Formula & System & Theory & Shortest O-Ti bond distance [Å] & Longest O–Ti bond [Å] & Distance from surface O to the bonded Al atom of the adsorbate [Å] \\
\hline
TiO2(101) (anatase, clean surface) & surface O atom (bonded to 2 Ti, and to Al of the adsorbate; level with the adsorbate-free surface's top heavy atom) beside intact adsorbed AlCl3, surface coverage 0.86 nm⁻² & r2SCAN+rVV10 & 1.95 & 2.00 & 1.77 \\